DFT results

Formula & Symmetry & System & Theory & Longest distance from Se to its first shell of neighbours [Å] & Strain normal to the (001) plane [%] \\
\hline
Cr2FeS2Se2 & C2/m & -1.6% biaxial strain in the (001) plane & GGA-PBE & 2.554 & 1.069 \\
FeKSe2 & C2/c & +0.75% biaxial strain in the (001) plane & GGA-PBEsol & 2.317 & -0.238 \\